DFT results

We ran r2SCAN meta-GGA on hcp Ru (21-31) twin boundary, P segregant (A = 0.93 nm² per solute) (remark: this method missed its lab check) and found that its solute segregation energy to the lowest-energy site from a substitutional site in bulk Ru (negative if bound) is -2.00 eV.

We ran r2SCAN meta-GGA on Cl at the Ru(0001)/β-Si<sub>3</sub>N<sub>4</sub>(0001) coincidence interface (most open Ru site, solute density 1/1.58 nm⁻², coincidence cell 25:3, twist 30°, ε(Si<sub>3</sub>N<sub>4</sub>) = 2.6%, 2.6%) (remark: not checked against measurements; an idealized interface, with no sites tried inside the Si3N4) and found that its solute segregation energy, referenced to a substitutional site in bulk Ru (negative values favour segregation) is -2.70 eV.